{"compound": "MgNi4O8", "space_group": "R-3m", "method": "r2SCAN+U", "remark": "with a gain too small to trust", "twist of the spin spiral [° per nm]": 224, "period of the spin spiral [Å]": 16, "angle from collinear of the spiral's nearest spins that turn [°]": 63}